the gas-phase reaction SnF4(PH3) → SnF4 + PH3 was studied in ωB97M-V//PBE0-D3(BJ) (remark: not checked against measurements), where its bond dissociation enthalpy, ΔH_298 equals 51.8 kJ mol⁻¹, its ΔGr at 298 K and 1 bar equals 13 kJ mol⁻¹, its ΔGr at 500 K and 1 bar equals -14 kJ mol⁻¹ and its ΔGr at 700 K and 1 bar equals -41 kJ mol⁻¹.
the gas-phase reaction SnMe3(SiMe3) → SnMe3 + SiMe3 was studied in ωB97M-V//PBE0-D3(BJ), where its bond dissociation enthalpy, ΔH_298 equals 287.0 kJ mol⁻¹, its ΔGr at 298 K and 1 bar equals 236 kJ mol⁻¹, its ΔGr at 500 K and 1 bar equals 200 kJ mol⁻¹ and its ΔGr at 700 K and 1 bar equals 164 kJ mol⁻¹.
Within CCSD(T)//PBE0-D3(BJ), the gas-phase reaction Zr(allyl)(NMe2)3 → Zr(NMe2)3 + allyl (remark: not checked against measurements; the program warned about an electronic state) is found to have a bond dissociation enthalpy, ΔH_298 of 272.8 kJ mol⁻¹.
Within PBE0-D3(BJ), the gas-phase reaction SnMe3(dmae) → SnMe3 + dmae (dmae: 2-dimethylaminoethoxo) (remark: not checked against measurements) is found to have a bond dissociation enthalpy, ΔH_298 of 324.1 kJ mol⁻¹ and a reaction entropy change at 298 K, 1 bar of 200 J/(mol K).
Within ωB97M(2)//PBE0-D3(BJ), the gas-phase reaction Ga(NEtMe)3 → Ga(NEtMe)2 + NEtMe (remark: not checked against measurements) is found to have a bond dissociation enthalpy, ΔH_298 of 313.9 kJ mol⁻¹.
Within r²SCAN-D4//PBE0-D3(BJ), the gas-phase reaction Al(iPr-amd)3 → Al(iPr-amd)2 + iPr-amd (iPr-amd: N,N'-diisopropylacetamidinato) (remark: not checked against measurements) is found to have a bond dissociation enthalpy, ΔH_298 of 442.0 kJ mol⁻¹.
Within ωB97M-V//PBE0-D3(BJ), the gas-phase reaction HfMe(OMe)3 → HfMe(OMe)2 + OMe (remark: not checked against measurements) is found to have a bond dissociation enthalpy, ΔH_298 of 508.4 kJ mol⁻¹, a ΔGr at 298 K and 1 bar of 454 kJ mol⁻¹, a ΔGr at 500 K and 1 bar of 414 kJ mol⁻¹ and a ΔGr at 700 K and 1 bar of 374 kJ mol⁻¹.
Within CCSD(T)//PBE0-D3(BJ), the gas-phase reaction WCl5 → WCl4 + Cl (remark: spin-orbit coupling is treated only roughly) is found to have a bond dissociation enthalpy, ΔH_298 of 259.4 kJ mol⁻¹.
Within ωB97M(2)//PBE0-D3(BJ), the gas-phase reaction TeEtCl → TeCl + Et (remark: spin-orbit coupling is treated only roughly) is found to have a bond dissociation enthalpy, ΔH_298 of 222.0 kJ mol⁻¹.
Within ωB97M(2)//PBE0-D3(BJ), the gas-phase reaction AuCl(vtms) → AuCl + SiMe3(vinyl) (vtms: vinyltrimethylsilane) (remark: this method missed its lab check) is found to have a bond dissociation enthalpy, ΔH_298 of 218.8 kJ mol⁻¹.
the gas-phase reaction Ti(SiH3)4 → Ti(SiH3)3 + SiH3 was studied in PBE0-D3(BJ) (remark: not checked against measurements; a species has a lower, rearranged form), where its bond dissociation enthalpy, ΔH_298 equals 158.6 kJ mol⁻¹ and its reaction entropy change at 298 K, 1 bar equals 158 J/(mol K).
Within CCSD(T)//PBE0-D3(BJ), the gas-phase reaction Hf(OH)(OMe)3 → Hf(OH)(OMe)2 + OMe (remark: not checked against measurements) is found to have a bond dissociation enthalpy, ΔH_298 of 495.8 kJ mol⁻¹.
Within CCSD(T)//PBE0-D3(BJ), the gas-phase reaction SnHEt3 → SnHEt2 + Et is found to have a bond dissociation enthalpy, ΔH_298 of 273.4 kJ mol⁻¹.
Within ωB97M(2)//PBE0-D3(BJ), the gas-phase reaction ReCp(CO)2(PMe3) → ReCp(CO)(PMe3) + CO (remark: not checked against measurements; a ground state's spin is unsure) is found to have a bond dissociation enthalpy, ΔH_298 of 312.4 kJ mol⁻¹.
the gas-phase reaction Zr(SiH3)(NMe2)3 → Zr(NMe2)3 + SiH3 was studied in ωB97M-V//PBE0-D3(BJ) (remark: not checked against measurements), where its bond dissociation enthalpy, ΔH_298 equals 285.4 kJ mol⁻¹, its ΔGr at 298 K and 1 bar equals 237 kJ mol⁻¹, its ΔGr at 500 K and 1 bar equals 203 kJ mol⁻¹ and its ΔGr at 700 K and 1 bar equals 170 kJ mol⁻¹.
Within r²SCAN-D4//PBE0-D3(BJ), the gas-phase reaction GaI3 → GaI2 + I (remark: not checked against measurements) is found to have a bond dissociation enthalpy, ΔH_298 of 257.5 kJ mol⁻¹.